Task: estimate the r2SCAN result for a neutral N vacancy (VN) in UHf<sub>4</sub>N<sub>6</sub> in Cmcm, No. 63.
Answer: vacancy-induced change in total magnetic moment 0.01 μB

Task: estimate the r2SCAN result for a neutral In vacancy (VIn) in TlIn<sub>5</sub>S<sub>6</sub> in P2<sub>1</sub>/m, No. 11.
Answer: vacancy-induced change in total magnetic moment 0.00 μB

Q: What does r²SCAN+rVV10 give for a neutral O vacancy (VO) in BaPb<sub>3</sub>O<sub>4</sub> in P-62c, No. 190?
A: The vacancy-induced change in total magnetic moment is 0.00 μB.

Task: estimate the LDA result for a neutral Rh vacancy (VRh) in Ti<sub>5</sub>Rh<sub>6</sub>Al in Immm, No. 71.
Answer: vacancy-induced change in total magnetic moment 0.00 μB

Q: What does r2SCAN give for a neutral N vacancy (VN) in Ti<sub>5</sub>Sb<sub>3</sub>N in P6<sub>3</sub>/mcm, No. 193?
A: The vacancy-induced change in total magnetic moment is 0.00 μB.

Task: estimate the r²SCAN+rVV10 result for a neutral O vacancy (Vac<sub>O</sub>) in zircon-type scandium orthovanadate in I4<sub>1</sub>/amd, No. 141.
Answer: vacancy-induced change in total magnetic moment 0.00 μB

Q: What does r2SCAN give for a neutral O vacancy (VO) in Nd<sub>4</sub>Cu<sub>2</sub>O<sub>7</sub> in C2/m, No. 12 (remark: 4f moments left out)?
A: The vacancy-induced change in total magnetic moment is 0.00 μB.

Task: estimate the r2SCAN result for a neutral O vacancy (VO) in trisilver arsenate in P-43n, No. 218.
Answer: vacancy-induced change in total magnetic moment 0.00 μB

Task: estimate the r2SCAN result for a neutral S vacancy (VS) in Tl<sub>3</sub>TaS<sub>4</sub> in I-43m, No. 217.
Answer: vacancy-induced change in total magnetic moment 0.00 μB

Q: What does r2SCAN give for a neutral N vacancy (VN) in AgHf<sub>4</sub>N<sub>3</sub> in R-3m, No. 166?
A: The vacancy-induced change in total magnetic moment is 0.00 μB.

Task: estimate the r2SCAN result for a neutral Co vacancy (VCo) in Mn<sub>2</sub>Co<sub>3</sub>Si in P-3m1, No. 164.
Answer: vacancy-induced change in total magnetic moment -2.75 μB

Task: estimate the r2SCAN result for a neutral V vacancy in Ba3V2O8 in R-3m.
Answer: vacancy-induced change in total magnetic moment 1 μB

Q: What does r2SCAN give for a neutral O vacancy (VO) in In<sub>2</sub>IrO<sub>6</sub> in P321, No. 150?
A: The vacancy-induced change in total magnetic moment is 0.33 μB.

Q: What does r²SCAN+U give for a neutral O vacancy (VO) in La<sub>2</sub>MnTiO<sub>6</sub> in P2<sub>1</sub>/c, No. 14?
A: The vacancy-induced change in total magnetic moment is 0.00 μB.

Q: What does r²SCAN+rVV10 give for a neutral Hg vacancy (VHg) in HgGeTe in P3m1, No. 156?
A: The vacancy-induced change in total magnetic moment is 0.00 μB.

Q: What does r2SCAN give for a neutral Cu vacancy (VCu) in SrCu<sub>2</sub>GeS<sub>4</sub> in I-42m, No. 121?
A: The vacancy-induced change in total magnetic moment is 0.00 μB.

Q: What does r2SCAN give for a neutral O vacancy (VO) in Ba<sub>3</sub>AlO<sub>5</sub> in I4/mcm, No. 140?
A: The vacancy-induced change in total magnetic moment is -2 μB.

Task: estimate the HSE06 result for a neutral Se vacancy (VSe) in wurtzite-stannite copper zinc silicon selenide.
Answer: vacancy-induced change in total magnetic moment 0.00 μB

Q: What does r2SCAN give for a neutral Sb vacancy (VSb) in Na<sub>2</sub>Rh<sub>12</sub>Sb<sub>7</sub> in P-6, No. 174?
A: The vacancy-induced change in total magnetic moment is 0.00 μB.

Q: What does r2SCAN give for a neutral Sn vacancy (VSn) in PtSnSb in P2/m, No. 10?
A: The vacancy-induced change in total magnetic moment is 0.00 μB.

Task: estimate the r2SCAN result for a neutral C vacancy (Vac<sub>C</sub>) in Ti<sub>3</sub>VC<sub>4</sub> in Cmmm, No. 65.
Answer: vacancy-induced change in total magnetic moment 0.00 μB

Task: estimate the r2SCAN result for a neutral Fe vacancy (VFe) in BaFeF<sub>4</sub> in Cmc2<sub>1</sub>, No. 36.
Answer: vacancy-induced change in total magnetic moment 4.53 μB

Q: What does r2SCAN give for a neutral O vacancy (VO) in lithium calcium orthosilicate in I-42m, No. 121?
A: The vacancy-induced change in total magnetic moment is 0.00 μB.

Task: estimate the r2SCAN result for a neutral Al vacancy in calcite-type AlBO3 in R-3c.
Answer: vacancy-induced change in total magnetic moment 3 μB

Task: estimate the r2SCAN result for a neutral O vacancy (VO) in Ca<sub>4</sub>Ru<sub>6</sub>O<sub>19</sub> in I23, No. 197.
Answer: vacancy-induced change in total magnetic moment 1.19 μB

Task: estimate the r2SCAN result for a neutral N vacancy in AlTi3N4 in Pm-3m.
Answer: vacancy-induced change in total magnetic moment 0.00 μB

Q: What does r2SCAN give for a neutral S vacancy (VS) in Sc<sub>3</sub>Se<sub>2</sub>S in Immm, No. 71?
A: The vacancy-induced change in total magnetic moment is 0.00 μB.

Q: What does r2SCAN give for a neutral Zn vacancy (VZn) in HgZn<sub>3</sub>Te<sub>4</sub> in Pmn2<sub>1</sub>, No. 31?
A: The vacancy-induced change in total magnetic moment is 0.00 μB.

Task: estimate the r2SCAN result for a neutral Ir vacancy in Ir3Al5 in C2/c.
Answer: vacancy-induced change in total magnetic moment 0.00 μB

Q: What does r2SCAN give for a neutral O vacancy in Li6Cu8ZnMo12O48 in P1?
A: The vacancy-induced change in total magnetic moment is 0.94 μB.

Task: estimate the r2SCAN result for a neutral Pt vacancy (VPt) in Mg<sub>2</sub>Pt in Fd-3m, No. 227.
Answer: vacancy-induced change in total magnetic moment 0.00 μB

Q: What does r2SCAN give for a neutral Co vacancy (VCo) in L21 Co<sub>2</sub>MnGe?
A: The vacancy-induced change in total magnetic moment is -2 μB.